First-principles data

[optB88-vdW] Hf₃Mg₃Ni₅Pd in Cmm2, #35 (remark: doubtful: it includes the strain energy of another functional's geometry): energy of mixing from MgHfPd2 and MgHfNi2 in the P4/mmm structure = 2.739 meV/atom